Computed values

Within harmonic transition-state theory on rev-vdW-DF2, SiHCl3* decomposition to SiCl3* + H* on the Si termination of C49-TiSi2(021) in the a < c < b cell setting (remark: this method missed its lab check on barriers) is found to have a log10 k_fwd (s⁻¹) at 200 °C of 10.4, a log10 k_fwd (s⁻¹) at 300 °C of 10.7, a log10 k_fwd (s⁻¹) at 400 °C of 10.9, a log₁₀(k_−1/s⁻¹), reverse step, per site with θ = 1 for each reacting adsorbate, T = 300 °C of 3.2 and a log10 of the reactive sticking coefficient at 300 °C of -2.6. SiClI_ads → SiI_ads + Cl_ads on silicon-terminated tetragonal MoSi2(112) was studied in harmonic transition-state theory on RPBE//rev-vdW-DF2, where its log10 k_fwd (s⁻¹) at 200 °C equals 9.5, its log10 k_fwd (s⁻¹) at 300 °C equals 10.0 and its log10 k_fwd (s⁻¹) at 400 °C equals 10.4. the reaction SiF* → F* + Si* on Rh(111) was studied in harmonic transition-state theory on rev-vdW-DF2 (remark: this method missed its lab check on barriers), where its log10 k_fwd (s⁻¹) at 200 °C equals -7.4, its log10 k_fwd (s⁻¹) at 300 °C equals -3.8, its log10 k_fwd (s⁻¹) at 400 °C equals -1.3 and its log₁₀(k_−1/s⁻¹), reverse step, per site with θ = 1 for each reacting adsorbate, T = 300 °C equals 11.4. Within harmonic transition-state theory on r²SCAN+rVV10//rev-vdW-DF2, scission of surface-bound Al(C2H5)3Cl into surface-bound Al(C2H5)2Cl and C2H5 on the Al/Sc termination of Al3Sc(111) (remark: the same calculation in rev-vdW-DF2 missed its lab check on barriers) is found to have a log10 k_fwd (s⁻¹) at 200 °C of 8.6, a log10 k_fwd (s⁻¹) at 300 °C of 9.3, a log10 k_fwd (s⁻¹) at 400 °C of 9.8 and a log₁₀(k_−1/s⁻¹), reverse step, per site with θ = 1 for each reacting adsorbate, T = 300 °C of 2.6. the reaction Ni(CH2CHCH)(Cp)* → Ni(Cp)* + CH2CHCH* on Ni-terminated δ-Ni2Si(100) (axes b < a < c) was studied in harmonic transition-state theory on r²SCAN+rVV10//rev-vdW-DF2 (remark: the same calculation in rev-vdW-DF2 missed its lab check on barriers), where its log10 k_fwd (s⁻¹) at 200 °C equals 9.2, its log10 k_fwd (s⁻¹) at 300 °C equals 9.9, its log10 k_fwd (s⁻¹) at 400 °C equals 10.4 and its log₁₀(k_−1/s⁻¹), reverse step, per site with θ = 1 for each reacting adsorbate, T = 300 °C equals 10.4. Within harmonic transition-state theory on rev-vdW-DF2, the reaction Al(CH3)Cl* → Al(CH3)* + Cl* on Co(0001) (remark: this method missed its lab check on barriers) is found to have a log10 k_fwd (s⁻¹) at 200 °C of 12.1, a log10 k_fwd (s⁻¹) at 300 °C of 12.1, a log10 k_fwd (s⁻¹) at 400 °C of 12.1 and a log₁₀(k_−1/s⁻¹), reverse step, per site with θ = 1 for each reacting adsorbate, T = 300 °C of 9.8. Within harmonic transition-state theory on r²SCAN+rVV10//rev-vdW-DF2, the Ir(CH2CHCH2)3* fragmentation step giving Ir(CH2CHCH2)2* + CH2CHCH2* on an Ir(111) slab (remark: the same calculation in rev-vdW-DF2 missed its lab check on barriers; only an estimate, as no saddle converged) is found to have a log10 k_fwd (s⁻¹) at 200 °C of 12.9, a log10 k_fwd (s⁻¹) at 300 °C of 12.9, a log10 k_fwd (s⁻¹) at 400 °C of 12.8, a log₁₀(k_−1/s⁻¹), reverse step, per site with θ = 1 for each reacting adsorbate, T = 300 °C of -17.8 and a log10 of the reactive sticking coefficient at 300 °C of 0.0. Within harmonic transition-state theory on rev-vdW-DF2, *Ti(CH2)(CH3) → *Ti(CH3) + *CH2 on the Al-terminated (110) facet of Al3Ti (remark: this method missed its lab check on barriers; the saddle has no imaginary mode on a rigid slab) is found to have a log10 k_fwd (s⁻¹) at 200 °C of 3.7, a log10 k_fwd (s⁻¹) at 300 °C of 5.6, a log10 k_fwd (s⁻¹) at 400 °C of 6.9 and a log₁₀(k_−1/s⁻¹), reverse step, per site with θ = 1 for each reacting adsorbate, T = 300 °C of 10.0. Within harmonic transition-state theory on RPBE//rev-vdW-DF2, Ru(C2H5)(ads) → Ru(C2H4)(ads) + H(ads) on the Ru(0001) surface (remark: the barrier may be too low, as DFT didn't follow the whole path) is found to have a log10 k_fwd (s⁻¹) at 200 °C of 11.4, a log10 k_fwd (s⁻¹) at 300 °C of 11.6, a log10 k_fwd (s⁻¹) at 400 °C of 11.7 and a log₁₀(k_−1/s⁻¹), reverse step, per site with θ = 1 for each reacting adsorbate, T = 300 °C of 13.1. decomposition of adsorbed CCCCC to adsorbed CCCC and adsorbed atomic carbon on Al/Ni-terminated NiAl(110) was studied in harmonic transition-state theory on optB88-vdW//rev-vdW-DF2 (remark: the same calculation in rev-vdW-DF2 missed its lab check on barriers), where its log10 k_fwd (s⁻¹) at 200 °C equals -3.7, its log10 k_fwd (s⁻¹) at 300 °C equals -0.9, its log10 k_fwd (s⁻¹) at 400 °C equals 1.2 and its log₁₀(k_−1/s⁻¹), reverse step, per site with θ = 1 for each reacting adsorbate, T = 300 °C equals 2.7. Within harmonic transition-state theory on rev-vdW-DF2, the reaction cyclo[CCHCHCHCH]* → cyclo[CCCHCHCH]* + H* on Si-terminated ZrSi2(021) (axes c < a < b) (remark: this method missed its lab check on barriers) is found to have a log10 k_fwd (s⁻¹) at 200 °C of 6.5, a log10 k_fwd (s⁻¹) at 300 °C of 7.7, a log10 k_fwd (s⁻¹) at 400 °C of 8.6 and a log₁₀(k_−1/s⁻¹), reverse step, per site with θ = 1 for each reacting adsorbate, T = 300 °C of 3.3. Ni–I bond scission of NiI* to Ni* + I* over Ni(111) was studied in harmonic transition-state theory on rev-vdW-DF2 (remark: this method missed its lab check on barriers), where its log10 k_fwd (s⁻¹) at 200 °C equals 10.9, its log10 k_fwd (s⁻¹) at 300 °C equals 11.1, its log10 k_fwd (s⁻¹) at 400 °C equals 11.3 and its log₁₀(k_−1/s⁻¹), reverse step, per site with θ = 1 for each reacting adsorbate, T = 300 °C equals 11.7. the reaction MoO2Cl2* → MoO2Cl* + Cl* on Mo(110) precovered with 5.3 Cl per nm² (1.12 nm² cell) was studied in harmonic transition-state theory on RPBE//rev-vdW-DF2 (remark: the layer rearranges into a higher form than its reference, and a lower one may exist; an adsorbed state may be short-lived; it may split as it lands; may be too fast, as any rise to the separated fragments isn't counted), where its log10 k_fwd (s⁻¹) at 200 °C equals 10.8, its log10 k_fwd (s⁻¹) at 300 °C equals 11.2 and its log10 k_fwd (s⁻¹) at 400 °C equals 11.4. Within harmonic transition-state theory on RPBE//rev-vdW-DF2, SiHCl3(ads) → SiCl3(ads) + H(ads) on the W(110) surface (remark: it probably has a faster way to split; the saddle is mainly another motion than the bond's breaking; the reactant is unbound in this method, so this means little) is found to have a log10 k_fwd (s⁻¹) at 200 °C of 13.0, a log10 k_fwd (s⁻¹) at 300 °C of 13.1 and a log10 k_fwd (s⁻¹) at 400 °C of 13.1. Within harmonic transition-state theory on RPBE//rev-vdW-DF2, the surface reaction CH2N_ads → HCN_ads + H_ads on HfN(100), Hf/N termination (remark: the program warned about an electronic state) is found to have a log10 k_fwd (s⁻¹) at 200 °C of 3.3, a log10 k_fwd (s⁻¹) at 300 °C of 4.7, a log10 k_fwd (s⁻¹) at 400 °C of 5.7 and a log₁₀(k_−1/s⁻¹), reverse step, per site with θ = 1 for each reacting adsorbate, T = 300 °C of 5.4. CCCC* dissociation into CCC* and C* on the Al-terminated γ-TiAl(110) surface was studied in harmonic transition-state theory on rev-vdW-DF2 (remark: this method missed its lab check on barriers; the surface itself rearranges), where its log10 k_fwd (s⁻¹) at 200 °C equals 3.7, its log10 k_fwd (s⁻¹) at 300 °C equals 5.4, its log10 k_fwd (s⁻¹) at 400 °C equals 6.6 and its log₁₀(k_−1/s⁻¹), reverse step, per site with θ = 1 for each reacting adsorbate, T = 300 °C equals -0.8. the CH3CCH_ads → CH2CCH_ads + H_ads step on the Ru/Si-terminated surface of CsCl-type RuSi(110) was studied in harmonic transition-state theory on r²SCAN+rVV10//rev-vdW-DF2 (remark: the same calculation in rev-vdW-DF2 missed its lab check on barriers), where its log10 k_fwd (s⁻¹) at 200 °C equals 6.4, its log10 k_fwd (s⁻¹) at 300 °C equals 7.4, its log10 k_fwd (s⁻¹) at 400 °C equals 8.1, its log₁₀(k_−1/s⁻¹), reverse step, per site with θ = 1 for each reacting adsorbate, T = 300 °C equals 10.3 and its log10 of the reactive sticking coefficient at 300 °C equals 0.0. Within harmonic transition-state theory on rev-vdW-DF2, the reaction AlH3(N(CH3)3)* → AlH3* + N(CH3)3* on Al-terminated RuAl(100) precovered with 14.9 Al per nm² (1.07 nm² cell) (remark: this method missed its lab check on clean surfaces' barriers; a bond is so stretched that an adsorbate may be little more than its pieces; an adsorbed state may be short-lived; the barrier may be far too high, as the path may not begin at the reactant's lowest pose; the layer is metastable; only an estimate, as no saddle converged; may be too fast, as any rise to the separated fragments isn't counted) is found to have a log10 k_fwd (s⁻¹) at 200 °C of 7.5, a log10 k_fwd (s⁻¹) at 300 °C of 8.6 and a log10 k_fwd (s⁻¹) at 400 °C of 9.4. Within harmonic transition-state theory on rev-vdW-DF2, IrCl(CO)* → Ir(CO)* + Cl* on Al/Ir-terminated IrAl(110) (remark: this method missed its lab check on barriers) is found to have a log10 k_fwd (s⁻¹) at 200 °C of 7.0, a log10 k_fwd (s⁻¹) at 300 °C of 8.0, a log10 k_fwd (s⁻¹) at 400 °C of 8.7 and a log₁₀(k_−1/s⁻¹), reverse step, per site with θ = 1 for each reacting adsorbate, T = 300 °C of 10.8. the reaction Rh(acac)(CO)2* → Rh(CH3C(O)CHC(CH2)O)(CO)2* + H* on Si-terminated MnP-type RhSi(011) (axes b < a < c) (acac: acetylacetonate) was studied in harmonic transition-state theory on rev-vdW-DF2 (remark: this method missed its lab check on barriers), where its log10 k_fwd (s⁻¹) at 200 °C equals 10.0, its log10 k_fwd (s⁻¹) at 300 °C equals 10.5, its log10 k_fwd (s⁻¹) at 400 °C equals 10.8, its log₁₀(k_−1/s⁻¹), reverse step, per site with θ = 1 for each reacting adsorbate, T = 300 °C equals 9.7 and its log10 of the reactive sticking coefficient at 300 °C equals 0.0. Within harmonic transition-state theory on rev-vdW-DF2, the dissociation of Al(N(CH3)2)3F* into Al(N(CH3)2)3* and F* on Al/Rh-terminated RhAl(110) (remark: this method missed its lab check on barriers) is found to have a log10 k_fwd (s⁻¹) at 200 °C of 4.6, a log10 k_fwd (s⁻¹) at 300 °C of 6.3, a log10 k_fwd (s⁻¹) at 400 °C of 7.4 and a log₁₀(k_−1/s⁻¹), reverse step, per site with θ = 1 for each reacting adsorbate, T = 300 °C of 7.1. Within harmonic transition-state theory on optB88-vdW//rev-vdW-DF2, SiCl2_ads → SiCl_ads + Cl_ads on silicon-terminated TaSi2(10-12) (remark: the same calculation in rev-vdW-DF2 missed its lab check on barriers; the saddle is mainly another motion than the bond's breaking) is found to have a log10 k_fwd (s⁻¹) at 200 °C of 8.6, a log10 k_fwd (s⁻¹) at 300 °C of 9.2, a log10 k_fwd (s⁻¹) at 400 °C of 9.6, a log₁₀(k_−1/s⁻¹), reverse step, per site with θ = 1 for each reacting adsorbate, T = 300 °C of 4.5 and a log10 of the reactive sticking coefficient at 300 °C of 0.0. the reaction MeCpH* → (MeCp)* + H* on Sc/Si-terminated ScSi(010) (axes c < a < b) (MeCpH: 1-methylcyclopentadiene) was studied in harmonic transition-state theory on r²SCAN+rVV10//rev-vdW-DF2 (remark: the same calculation in rev-vdW-DF2 missed its lab check on barriers), where its log10 k_fwd (s⁻¹) at 200 °C equals 11.1, its log10 k_fwd (s⁻¹) at 300 °C equals 11.5, its log10 k_fwd (s⁻¹) at 400 °C equals 11.7, its log₁₀(k_−1/s⁻¹), reverse step, per site with θ = 1 for each reacting adsorbate, T = 300 °C equals 0.7 and its log10 of the reactive sticking coefficient at 300 °C equals 0.0. Within harmonic transition-state theory on rev-vdW-DF2, the (CH3)2NNH2* fragmentation step giving N(CH3)2* + NH2* on an Cu(111) slab (remark: this method missed its lab check on barriers) is found to have a log10 k_fwd (s⁻¹) at 200 °C of 5.5, a log10 k_fwd (s⁻¹) at 300 °C of 6.9, a log10 k_fwd (s⁻¹) at 400 °C of 8.0, a log₁₀(k_−1/s⁻¹), reverse step, per site with θ = 1 for each reacting adsorbate, T = 300 °C of 1.8 and a log10 of the reactive sticking coefficient at 300 °C of -3.2.